- Sn3SiSeO7 (C2): DFT-LDA (remark: doubtful: it includes the strain energy of another functional's geometry) energy of mixing from Sn3SiO8 and Sn3SiSe8 in the C222 structure 164.7 meV/atom